Calculated properties

DFT-HSE06 gives TaSiGe (P3_212) a DOS near EF (about ±0.2 eV) of 0.284 states/eV per atom.

HSE12s+SOC gives ordered ScMoSn0.75Ge0.25 (I4mm) a calculated band-gap energy of 0.00 eV.

vdW-DF-cx gives La2Ni (I4/mcm) a cell volume per atom of 25.4 Å^3/atom.

r²SCAN-L gives Na2ZnSiS2Se2 (Fmm2) an electron effective mass m* of 0.25 m0.